Calculations on hcp Ru(10-10) capped with a thin melt-quenched TiN layer (coverage 43 atoms/nm², average of 2 configurations, top two substrate layers 0.78 Å apart as cut, 92 Å² surface cell) with r²SCAN (remark: a learned potential made the layer) yield a mean interatomic distance of bonded Ru–N pairs linking added atoms and substrate of 2.10 Å and a mean interatomic distance of bonded Ru–Ti pairs linking added atoms and substrate of 2.90 Å.

Calculations on hcp Ru(10-10) capped with a thin melt-quenched TaN layer (coverage 43 atoms/nm², average of 2 configurations, top two substrate layers 0.78 Å apart as cut, 92 Å² surface cell) with r²SCAN (remark: a learned potential made the layer) yield a mean interatomic distance of bonded Ru–N pairs linking added atoms and substrate of 2.27 Å and a mean interatomic distance of bonded Ru–Ta pairs linking added atoms and substrate of 2.88 Å.